Computed values

compound; space group; case; functional; remark; result
lead zirconium titanium oxide (Pb2ZrTiO6); R3m; Nb at the Pb position (NbPb), substitutional site 3a, coordination number 9 with O ligands, mean bond length at the site 2.77 Å; r²SCAN; "a lower state may be missing; the spin is unsure"; local magnetic moment on the Nb atom in charge state 0, within its PAW sphere 0.69 μ_B
HfSiO4; I4_1/amd; F–H complex (F_O–H_i), charge +1, spin 1/2, about C1 symmetry, nucleus: O with 1 Si at 1.64 Å, 1 H at 1.82 Å and 2 Hf at 2.14 to 2.29 Å, 1.82 Å from the atom with the most spin; r2SCAN on HSE06 geometries; "this charge is never the stable one; in a test radical the isotropic part was over 25% off the all-electron value"; "isotropic ¹⁷O HFCC -63.4 MHz; anisotropic part b of the ¹⁷O hyperfine interaction (A∥ = a_iso + 2b) -21.6 MHz"
Si(100)-(2×1), with one Cl on each dimer atom; -; "etch step Cl2(g) → Cl (on the site's neighbour Si and the site's own Sn) + Cl (on the site's own Sn), with the surface's Si-Sn (the named bond) parted (the first reaction of Cl2 near the Sn-Si back bond of (*Si)2SnCl2; once the site has reacted with 1 Cl2; Sn in place of the reacting Si atom), 1.18 nm² cell"; transition-state theory on RPBE//r2SCAN+rVV10; "r2SCAN+rVV10 missed its lab check on barriers; a higher saddle may lie on the way; another bond may react more easily; includes the strain of a crowded layer"; "log10 of the reaction rate per free site in s⁻¹ from the gas phase at 1 Torr and 25 °C -25.1; log10 of the reaction rate per free site in s⁻¹ from the gas phase at 1 Torr and 250 °C -13.3; log10 of the reaction rate per free site in s⁻¹ from the gas phase at 1 Torr and 600 °C -6.9"
O vacancy near the interface of a Hf0.5Zr0.5O2 and SiO2 bilayer on Si(001), Hf0.5Zr0.5O2 outermost; -; amorphous Hf0.5Zr0.5O2 side of the first SiO2/Hf0.5Zr0.5O2 boundary, interface 2, depth 1.7 Å, site coordinated to 3 Hf; HSE; one site in one model; "total spin magnetization in charge state 0 0.00 μ_B; smallest Hf-Hf interatomic distance across the vacant site (charge state 0) 3.15 Å"
near-interface N_O in an a-HfO2/a-InGaZn4O7 stack; -; in the amorphous InGaZn4O7, 6.7 Å away from interface 1; r²SCAN; "one site in one model; the glass itself may hold the carrier; includes a wider rearrangement of the stack; an unsure charge correction; its depth differs with its charge; the same calculation in HSE06 missed its lab check"; +5/-1 CTL referenced to the VBM of amorphous InGaZn4O7 0.92 eV
hydroxylated α-cristobalite SiO2(101) (single silanols, 4.9 OH/nm²); -; band of the symmetric C-H stretch of CH3 bonded to Si (2 modes per cell) at the reacting site after the step O-H* + SiMe3(OEt) → O-SiMe2(OEt)* + CH4, slab model with a cell area of 1.6 nm²; rev-vdW-DF2; the product may have lower forms; average interatomic distance in the bonds that stretch 1.102 Å
cubic BAs; -; vacancy–H complex (V_As–H_i), charge state +1, C_3v symmetry; PBEsol at r2SCAN's lattice; -; H-B bond distance at the defect in the 64-site cell with one k-point 1.223 Å
amorphous indium-zinc oxide (1:5 In:Zn); -; "Zn atom (bonded to 4 O; to 5 O without the defect; 2.72 Å from the defect) at an O vacancy with one H 3.5 Å away (charge -1; as H on metal; the missing O was bonded to 1 In and 3 Zn; the metals nearest to the vacant site are In at 1.6 Å, Zn at 1.9 Å, Zn at 2.6 Å, Zn at 2.6 Å and Zn at 3.0 Å)"; r²SCAN; "such values missed their lab check; a learned potential made the glass; metals trap two of the electrons, and in HSE06 such forms are almost never as stable as charge +1; includes a lasting rearrangement of the glass"; "⁶⁷Zn NMR quadrupolar coupling parameter C_Q -21.1 MHz; quadrupolar asymmetry 0.65"
4H-SiC; P6_3mc; As–vacancy complex (AsSi–VSi), ground-state structure at each charge state q; r²SCAN; not checked against measurements; "lowest of the three principal elastic dipole components, charge -3, Fermi level pinned to the VBM (positive = lattice dilation) 6.6 eV; middle eigenvalue of the elastic dipole tensor, charge state -3, E_F at the valence band maximum (positive for lattice expansion) 7.3 eV; maximum eigenvalue of the elastic dipole tensor P_ij for q = -3 and E_F = E_VBM (positive = expansive) 16.3 eV"
interstitial H in amorphous In-Sn-Zn oxide (In:Sn:Zn = 3:1:2); -; charge -1, as a hydroxyl whose O is bonded to Sn at 2.16 Å, In at 2.35 Å, In at 2.36 Å, with the next O 1.65 Å from H; r²SCAN; "a learned potential made the glass; this method's wavenumbers just missed their lab check"; "O-H stretching mode frequency (harmonic) 3118 1/cm; bond length d(O-H) 0.992 Å; H Bader charge 0.61 e"
La2O3 with an amorphous structure; -; reaction La-O + H2O → La-OH + H-O of one molecule with one La-O bond, one typical site with d(La–O) = 2.34 Å, CN(attacked La) = 7 O, CN(leaving O) = 4 La, ∠La–O–La = 96°, 102° and 102° to this bond; r2SCAN+rVV10; "a learned potential made the glass; other bonds change too; the attacked bond doesn't fully break; the search may have missed a lower form"; ZPE correction to the reaction energy (from the gas-phase molecule and pristine glass) 0.10 eV
titanium aluminum carbide (Ti2AlC); P6_3/mmc; MAX phase, [-12-10] shear in the (10-10) plane with the other five stress components relaxed; r²SCAN; not checked against measurements; engineering shear strain γ at the ideal shear strength 21 %